At the r²SCAN level, NaCrO2 (C2/m) shows an a of 5.119 Å, a b lattice parameter of 2.988 Å, a cell parameter along the c axis of 5.567 Å, a ρ of 4.391 g/cm^3, an average distance from each atom to its closest neighbor of 2.095 Å and a lattice parameter β (conventional cell) of 108.1 deg. At the GGA-PBEsol level, Na2CoNiO4 (P-3m1, trigonal) (-0.8% biaxial strain in the (0001) plane) shows an a of 2.891 Å, a cell parameter along the c axis of 10.44 Å, a ρ of 5.001 g/cm^3, an average distance from each atom to its closest neighbor of 2.035 Å, a minimum distance from O to its nearest neighbors of 1.925 Å and a longest O–neighbour distance in the first coordination sphere of 1.949 Å. According to r²SCAN, W2O3S3 (Cmm2, orthorhombic) (at 4 GPa) has an a of 7.252 Å, a b lattice parameter of 9.131 Å, a cell parameter along the c axis of 4.798 Å, a ρ of 5.351 g/cm^3 and an average distance from each atom to its closest neighbor of 1.976 Å. At the GGA-PBE level, Ga2Al3P2As3 (Cm, monoclinic) (+1.2% biaxial strain in the (001) plane) shows an a of 20.99 Å, a b lattice parameter of 4.042 Å, a cell parameter along the c axis of 5.581 Å, a ρ of 3.698 g/cm^3, an average distance from each atom to its closest neighbor of 2.429 Å and a minimum distance from P to its nearest neighbors of 2.402 Å. At the GGA-PBE level, NbW3CrN5 (P3m1, trigonal) shows an a of 2.872 Å, a cell parameter along the c axis of 14.14 Å, a ρ of 12.59 g/cm^3, an average distance from each atom to its closest neighbor of 2.160 Å, a minimum distance from W to its nearest neighbors of 2.152 Å and a longest W–neighbour distance in the first coordination sphere of 2.224 Å. At the GGA-PBE level, a 2D sheet of copper monotelluride shows an a of 3.245 Å, a b lattice parameter of 4.054 Å, an average distance from each atom to its closest neighbor of 2.611 Å, a separation of the outermost nuclei along the surface normal of 3.841 Å, a minimum distance from Te to its nearest neighbors of 2.611 Å and a longest Te–neighbour distance in the first coordination sphere of 2.729 Å. According to GGA-PBE, Ti3CoPd2Ge3 (Amm2, orthorhombic) (-2% uniaxial strain along [001]) has an a of 3.779 Å, a b lattice parameter of 11.48 Å, a cell parameter along the c axis of 6.254 Å, a ρ of 7.748 g/cm^3, an average distance from each atom to its closest neighbor of 2.485 Å and a minimum distance from Ti to its nearest neighbors of 2.655 Å. According to GGA-PBEsol, ZrHfO4 (P-4m2, tetragonal) (-2% biaxial strain in the (001) plane) has an a of 3.498 Å, a cell parameter along the c axis of 5.204 Å, a ρ of 8.704 g/cm^3, an average distance from each atom to its closest neighbor of 2.047 Å, a minimum distance from O to its nearest neighbors of 2.041 Å and a longest O–neighbour distance in the first coordination sphere of 2.053 Å.